According to rev-vdW-DF2, a layer of atomic O on the Al/Ni-terminated NiAl(110) surface (5.7 × 10¹⁴ O atoms/cm²) (remark: this method missed its lab check on pure metals; metastable, as a structure with another adatom moved lies lower) has a mean adsorption energy per O atom (O taken from gaseous H2O minus H2, negative if exothermic) of -1.09 eV.
According to rev-vdW-DF2, a layer of atomic O on the Si-terminated C54-TiSi2(111) surface (axes a < b < c, 4.4 O atoms/nm²) (remark: this method missed its lab check on pure metals; the clean surface is partly reconstructed) has a mean adsorption energy per O atom (O taken from gaseous H2O minus H2, negative if exothermic) of -1.32 eV.